DFT results

We ran HSE06 on orthorhombic gallium antimonate (#18) and found that its calculated bandgap is 3.43 eV. We ran DD-r²SCANH with spin-orbit coupling on monoclinic Li5SbO5 (#12) and found that its calculated bandgap is 6.77 eV. We ran r²SCAN+rVV10 on rhombohedral Na5BaPbBi (#160) and found that its calculated bandgap is 0.00 eV. We ran r2SCAN on tetragonal MoCuGa4 (#139) and found that its calculated bandgap is 0.00 eV.